the reaction Ir(C2H4)2(Cp)* → Ir(C2H4)2* + (Cp)* on Ir(111) precovered with 5.6 CO per nm² (supercell area of 1.61 nm²) was studied in optB88-vdW//rev-vdW-DF2 (remark: the same calculation in rev-vdW-DF2 missed its lab check on clean surfaces' barriers; the clean surface's value is doubtful; DFT didn't follow the whole path), where its energy of the transition state less that on the clean surface, both relative to the gas equals 0.24 eV.
the aqueous cleavage of the Sn-O bond of Sn(CH3)2(OH)-OSn(OH)2CH3 (a cluster model of a tin-oxo resist) by water (hydrolysis in pure water, 3 additional explicit water molecules) was studied in PBE0-D3(BJ)/SMD//B3LYP-D4 (remark: this method missed its lab check; no saddle was found, so a constrained structure stands in for it; includes the metal's uptake of water; the metal may hold too few waters; forms with a further bridge, which can be much lower, were left out), where its Gibbs energy of the transition state relative to the separated reactants (Sn-O breaks, 25 °C) equals 18.7 kJ/mol.
the aqueous cleavage of the Si-N bond of Si(NH2)2(OH)-N(SiH3)2 (a cluster model of silicon nitride) by H2F3⁻ (3 further explicit waters, etchant at 1 mol/L, an alternative to the lowest path found, associative path) was studied in ωB97M-V/C-PCM//B3LYP-D4 (remark: this method missed its lab check; the vibrations don't confirm a saddle; ωB97M-V's Si-N barriers are far below those from measured etch rates), where its Gibbs energy barrier at 25 °C (largest rise from the reactants or any minimum reached first) equals 86.4 kJ/mol.
The band of the symmetric Si-C stretch of CH3 bonded to Si (mixed with the symmetric Si-O stretch of O bonded to two Si; one mode per cell) at the reacting site after the step O-H* + SiMe3(NMe2) → O-SiMe3* + HNMe2 on OH-functionalized Si(111) surface with one group bonded to each top-layer Si (1.2 nm² surface cell) was studied in DFT (PBEsol) (remark: an idealized termination; the product may have lower forms), where its mean length of the stretching bonds equals 1.869 Å.
The 10 O atoms (those within 4 Å of the defect) at an O vacancy (charge +2; the missing O was bonded to 2 In and 1 Zn; nearest metals In at 2.3 Å, Zn at 2.4 Å, In at 2.6 Å, Zn at 2.9 Å and In at 3.1 Å) in amorphous In-Ga-Zn oxide (In:Ga:Zn = 4:1:1) was studied in DFT (r2SCAN) (remark: not checked against measurements; a learned potential made the glass; without the cell's charged background, about 0.2 eV higher per unit of positive charge), where its mean initial-state O 1s binding-energy shift (relative to the same atoms without the defect) equals 0.27 eV.
C on Si's site next to Cl on C's site in 4H-SiC (P63mc) (on the hexagonal site of C and the quasi-cubic site of Si, net spin 0 μB at charge +1 and 1 μB at charge 0) was studied in DFT (r2SCAN) (remark: depends on the cell's size; such barriers missed their lab check, and real ones can be far lower), where its classical capture barrier from the configuration-coordinate curves (hole capture at charge 0) equals 2.23 eV.
one adsorbed Rh atom on an Mo(211) substrate was studied in r²SCAN+rVV10 (remark: this method missed its lab check on metal adatoms; the program warned about an electronic state; the slab's magnetism may be an artefact), where its adsorption energy from the free atom (negative if bound) equals -6.163 eV.
A C atom (bonded to 3 H and N; 5.4 Å above the adsorbate-free surface's top heavy atom; one of 4 alike) of intact adsorbed HfCp(NMe2)3 on hydroxylated anatase TiO₂(001) surface (4.7 terminal OH/nm²) (adsorbed at a surface density of 0.78 × 10¹⁴ per cm²) was studied in r²SCAN ΔSCF on r²SCAN+rVV10 geometries (remark: not checked against measurements; the real surface's full reconstruction is left out; at best metastable, as a reacted form is lower), where its core-level C 1s binding-energy shift (relative to C bonded to 3 H and N in gaseous HfCp(NMe2)3) equals 0.49 eV, its initial-state part of the C 1s shift (relative to C bonded to 3 H and N in gaseous HfCp(NMe2)3) equals 1.28 eV and its final-state (screening) part of the C 1s shift (relative to C bonded to 3 H and N in gaseous HfCp(NMe2)3) equals -0.79 eV.
an antiparallel bilayer of GaSe-type AlS on GaS in AbbA AccA stacking (site letters run upward, cations lowercase and anions uppercase, layers constrained to equal in-plane lattice constants) was studied in HSE06-D3(BJ) on r²SCAN+rVV10 geometries (remark: not checked against measurements; sensitive to the layer spacing, which this method didn't relax), where its energy relative to AbbA BaaB stacking equals 82.10 meV per unit cell.
one adsorbed S atom on an Rh(100) substrate was studied in transition-state theory on PBEsol with r²SCAN+rVV10's prefactor (remark: the same calculation in r2SCAN+rVV10 missed its lab check on barriers), where its rate per path of hopping in the easiest direction (25 °C) equals 6.3e-09 s⁻¹, its rate per path of hopping in the easiest direction (100 °C) equals 9.9e-05 s⁻¹, its rate per path of hopping in the easiest direction (250 °C) equals 6.0 s⁻¹ and its rate per path of hopping in the easiest direction (400 °C) equals 2700 s⁻¹.
Within PBEsol ΔSCF on r²SCAN+rVV10 geometries, a Mo atom (bonded to 2 O and 2 Cl, and to P of the surface) of intact adsorbed MoO2Cl2 on bare InP(110) (coverage 0.68 per nm²) (remark: its lab check passed, but had no case like this; its calibration, in a metal, may not carry over; less sure, as electrons probably drifted into a level that the hole pulls down; functionals disagree widely; less sure for a transition metal in a compound) is found to have a core-level Mo 3d5/2 binding energy (from the vacuum level of the adsorbate-free surface, calibrated to one measured line) of 235.87 eV.
An O atom (bonded to 3 In and 1 Ga at 1.99 to 2.20 Å) in In-Ga-O in the amorphous phase (In:Ga at. ratio 3:1) (defect-free, melt-quenched sample 8) was studied in LAK on r²SCAN geometries (remark: such values missed their lab check; a learned potential made the glass), where its quadrupole coupling C_Q of ¹⁷O equals 2.70 MHz.